Task: estimate the HSE06 on r2SCAN geometries result for Pt_i in amorphous InGaZnO4 (charge +4, Fermi level at the gap centre, ⟨lowest-energy site⟩ averaged over the simulation cells) (remark: not checked against measurements; a learned potential made the glass).
Answer: formation energy with μ_Pt set to the energy of an isolated Pt atom -4.40 eV

Task: estimate the rev-vdW-DF2 result for the splitting of Al(C2H5)3Cl* into Al(C2H5)2Cl* and C2H5* on the Ni2Al3(10-11) surface with aluminum as the outermost layer (remark: this method puts whole depositions too far uphill).
Answer: Δ_rE for separately adsorbed species -0.74 eV

Q: What does transition-state theory on PBEsol with r2SCAN+rVV10's prefactor give for a single Nb adatom at a B step (with a triangular microfacet) of Au(111) (remark: the same calculation in r2SCAN+rVV10 missed its lab check on barriers)?
A: The adatom jump rate per path on the terrace at 25 °C is 8e+09 s⁻¹, the adatom jump rate per path on the terrace at 100 °C is 2.5e+10 s⁻¹ and the adatom jump rate per path on the terrace at 250 °C is 9.3e+10 s⁻¹.

Task: estimate the DD-RSH-CAM result for a Ca-on-Cd substitution in greenockite (cadmium sulfide).
Answer: shortest Ca–S separation, defect charge +2 2.59 Å and Ca off-site displacement, q = +2 0.64 Å

Task: estimate the harmonic transition-state theory on r2SCAN+rVV10//rev-vdW-DF2 result for the reaction Ru(C6H6)(chd)* → Ru(cyclo[CCHCHCHCHCH])(chd)* + H* on Al/Ru-terminated RuAl(110) (chd: 1,3-cyclohexadiene) (remark: the same calculation in rev-vdW-DF2 missed its lab check on barriers; an adsorbate's ring lies on the surface, and has nearly left its metal; the slab's lower magnetic state isn't used).
Answer: log10 k_b (s⁻¹ per site, unit coverages) at 300 °C -12.5

Task: estimate the HSE06 result for a Sb-vacancy complex in α-germanium (expt. lattice, Q = -2, spin state S = 1/2, point symmetry ≈ Cs) (remark: probably depends on the cell's size).
Answer: sum of Ge atomic spin populations 0.99 electrons and sum of Sb atomic spin populations 0.01 electrons

Q: What does HSE06 give for a Be substitutional neighboring a Be substitutional in carbon in Fd-3m, No. 227 (charge-state-specific ground-state geometry)?
A: The change in defect formation energy at -1.5% volumetric strain under hydrostatic deformation, charge state -2, Fermi level at the VBM is 334 meV, the change in defect formation energy at +1.5% volumetric strain under hydrostatic deformation, charge state -2, Fermi level at the VBM is -335 meV, the formation energy relative to the unstrained crystal at -2% biaxial strain in the (001) plane, most stable orientation, defect charge -2, Fermi energy at the valence band edge is 434 meV, the formation energy relative to the unstrained crystal at +2% biaxial strain in the (001) plane, most stable orientation, defect charge -2, Fermi energy at the valence band edge is -1340 meV, the change in defect formation energy at -1% strain under uniaxial stress along [110] for charge state -2, most favorable orientation, Fermi level at the VBM is -11 meV and the change in defect formation energy at +1% strain under uniaxial stress along [110] for charge state -2, most favorable orientation, Fermi level at the VBM is -404 meV.

Q: What does r2SCAN+rVV10//rev-vdW-DF2 give for solid C15H30N3S6Sb (SMILES CCN(CC)C(=S)[S][Sb]([S]C(=S)N(CC)CC)[S]C(=S)N(CC)CC) (molecular crystal, space group P21/c, 4 formula units per primitive cell, an ordered model of a disordered crystal) (remark: the same calculation in rev-vdW-DF2 missed its lab check on differences between like compounds)?
A: The solid-to-gas enthalpy change at 298 K is 196.4 kJ mol⁻¹.

Task: estimate the optB86b-vdW result for Se-In-In-S-S-In-In-Se (bottom to top) In2SSe bilayer of GaSe-type layers in AbbA BccB stacking (stacking order: bottom → top, anions: uppercase) (remark: not checked against measurements).
Answer: electrostatic potential offset between vacuum plateaus (top minus bottom) 27.4 mV, ω_shear (rigid layers) 15.3 cm-1, rigid-layer breathing mode frequency 25.1 cm-1 and mean on-site electrostatic potential of the top layer with respect to that of the bottom layer 26.7 mV

Q: What does r2SCAN+rVV10 give for wurtzite-structure AlN containing 8.33 at.% magnesium and 8.33 at.% hafnium relative to total cations ((0001) film, +3% biaxial strain, one Al40Mg4Hf4N48 SQS, lowest-barrier unconstrained switching path found, 48 f.u.) (remark: not checked against measurements)?
A: The ferroelectric switching barrier is 65.4 meV per formula unit.

Task: estimate the r²SCAN result for an O atom (bonded to 3 Ga at 1.87 to 1.93 Å) in amorphous indium gallium oxide with an atomic In:Ga ratio of 1:1 (undefected host, quenched structure no. 5) (remark: such values missed their lab check; a learned potential made the glass).
Answer: ¹⁷O quadrupole coupling constant (C_Q) 6.33 MHz and electric-field-gradient (EFG) asymmetry η 0.45

Task: estimate the LAK on r2SCAN geometries result for an O atom (bonded to 3 In and 1 Zn; 2.51 Å from the defect) at an O vacancy (charge +2; the missing O was bonded to 3 In; nearest metals In at 2.1 Å, In at 2.3 Å, In at 2.4 Å, In at 3.0 Å and In at 3.2 Å) in amorphous InGaZnO_x (In/Ga/Zn molar ratio 5/1/6) (remark: such values missed their lab check; a learned potential made the glass).
Answer: ¹⁷O quadrupole coupling constant (C_Q) 1.93 MHz

Q: What does r²SCAN give for an O atom (bonded to 1 In and 2 Zn; 3.43 Å from the defect) at an O vacancy (charge +2; the missing O was bonded to 1 In and 3 Zn; nearest metals In at 1.9 Å, Zn at 2.2 Å, Zn at 2.6 Å, Zn at 3.0 Å and Zn at 3.3 Å) in amorphous indium zinc oxide with an atomic In:Zn ratio of 1:1 (remark: such values missed their lab check; a learned potential made the glass; includes a lasting rearrangement of the glass)?
A: The ¹⁷O quadrupole coupling constant (C_Q) is 3.79 MHz and the electric-field-gradient (EFG) asymmetry η is 0.58.

Q: What does HSE06 on r2SCAN+rVV10 geometries give for wurtzite-structure AlN containing 16.7 at.% zinc and 16.7 at.% hafnium relative to total cations ((0001) film, 0% biaxial strain, one Al32Zn8Hf8N48 SQS, lowest-barrier unconstrained switching path found, 48 f.u.)?
A: The calculated VBM–CBM gap (at the transition state) is 3.03 eV.

Q: What does HISS give for a Bi-on-Y substitution in cubic yttrium oxide (Y sublattice position coordinated by 6 O atoms, mean separation 2.28 Å, total spin magnetization 0 μB (charge state -2), 1 μB (charge state -3), metastable state of the -3 defect) (remark: one charge is never the lowest (negative U); such values missed their lab check)?
A: The vertical electron photoionization energy of the defect in charge state -3 is 1.68 eV.

Q: What does r²SCAN give for vacancy-assisted Zr migration in tantalum diboride in P6/mmm, No. 191 (on the Ta sublattice, in a pair with one Ta vacancy) (remark: not checked against measurements; the ideal crystal is unstable in this method)?
A: The solute–vacancy binding energy (positive = attractive) is 0.00 eV.

Q: What does r2SCAN+rVV10 give for an F atom (in HF, which has no bond to the surface; bonded to H; donating an H bond to F) of reacted F2 (split into F (on Si) and HF (with H from the slab, with no bond to the surface)) on 4H-SiC(0001) with a full monolayer of hydrogen atop the surface silicon atoms (1.02 nm⁻² coverage) (remark: other products may be lower)?
A: The F-H bond distance is 0.93 Å, the H-to-acceptor separation in the H bond donated to fluorine is 1.79 Å and the perpendicular height above the outermost heavy atom of the adsorbate-free substrate is 3.6 Å.

Q: What does r2SCAN on r2SCAN+rVV10 geometries give for a C atom (in C2H6N; bonded to 3 H and N; one of 2 alike) of reacted Hf(NMe2)4 (split into C6H17HfN3 (on N and Si), H (on N) and C2H6N (on Si)) on beta-Si3N4 (10-10) (clean surface) (0.76 nm⁻² coverage) (remark: other products may be lower)?
A: The ground-state q_Bader(C) is 0.37 e, the Bader atomic charge q(C) in the core-hole final state, hole charge counted is -0.79 e, the screening electrons gained by the adsorbate with the core hole (Bader count, which overstates charge transfer) is 0.17 and the peak-to-peak variation of the initial-state carbon 1s shift among like atoms is 0.24 eV.

Task: estimate the r2SCAN with a full core hole result for an O atom (neighbours In at 2.09 Å (which has 4 O), In at 2.12 Å (5 O), Zn at 2.17 Å (4 O), In at 2.18 Å (5 O); 2.32 Å from the defect) at an O vacancy (charge +2; the missing O was bonded to 2 In, 1 Ga and 1 Zn; nearest metals Ga at 2.1 Å, Zn at 2.4 Å, In at 2.4 Å, In at 2.7 Å and Ga at 3.0 Å) in amorphous InGaZnO_x (In/Ga/Zn molar ratio 2/1/2) (spectrum broadened by 1 eV, photon energies calibrated using the experimental ZnO peak) (remark: not checked against measurements; a learned potential made the glass; includes a lasting rearrangement of the glass).
Answer: O K-edge XAS peak cross-section (1st of 3 peaks) 1.09 Mb, O K-edge absorption cross section at the 2nd of 3 peaks 0.66 Mb and oxygen K-edge X-ray absorption cross section at peak 3 of 3 0.47 Mb

Q: What does CCSD(T)//ωB97X-D3(BJ) give for the vapor-phase conversion of HfHI3 and AlH3 into HfH2I2 and AlH2I by exchange of ligands (remark: not checked against measurements)?
A: The ΔH of reaction at 298 K is 53.7 kJ mol⁻¹.

Task: estimate the r²SCAN result for an O atom (bonded to 2 In and 1 Ga; 3.81 Å from the defect) at an O vacancy holding two H (charge 0; as two H on metals; the missing O was bonded to 1 In, 1 Ga and 1 Zn; nearest metals Ga at 1.8 Å, Zn at 1.9 Å, In at 2.2 Å, Ga at 3.2 Å and Ga at 3.5 Å) in amorphous InGaZnO_x (In/Ga/Zn molar ratio 3/2/1) (remark: not checked against measurements; a learned potential made the glass; with the core hole its sign may differ).
Answer: O 1s binding energy shift without final-state effects, relative to the O average in the defect-free film 0.16 eV and initial-state ΔBE(O 1s) vs. the same atom without the defect 0.10 eV

Q: What does rev-vdW-DF2 give for the band of the symmetric C-H stretch of CH3 bonded to O (3 modes per cell) at the reacting site after the step O-H* + Si(nPr)(OMe)3 → O-Si(OMe)3* + C3H8 on (101) surface of α-cristobalite SiO2 with 4.9 Q³ silanols/nm² (cell area 1.6 nm²) (remark: such values missed their lab check in r2SCAN+rVV10; the product may have lower forms)?
A: The intensity-weighted centroid of the harmonic frequencies is 2936 cm-1.

Task: estimate the r²SCAN result for an O vacancy defect neighboring a C-on-Al substitution in α-alumina (total magnetization (μB): 1 for q = +2, 0 for q = +1) (remark: one charge is never the lowest (negative U)).
Answer: ΔQ (+2/+1) 4.64 amu^½ Å and largest atomic displacement between the +2 and +1 charge states 1.03 Å

Q: What does r2SCAN on r2SCAN+rVV10 geometries give for an N atom (in C12H29N3Ta; bonded to C and Ta, and to Hf of the surface) of the adsorbed product of the step O-H* + Ta(NtBu)(NEt2)3 → O-Ta(NtBu)(NEt2)2* + HNEt2 on hydroxylated monoclinic HfO2(-111), with 2.3 terminal OH and 2.3 bridging OH per nm² (coverage 0.76 per nm²) (remark: the product may have lower forms)?
A: The ground-state q_Bader(N) is -1.37 e, the Bader atomic charge q(N) in the core-hole final state, hole charge counted is -1.22 e and the screening electrons gained by the adsorbate with the core hole (Bader count, which overstates charge transfer) is 0.30.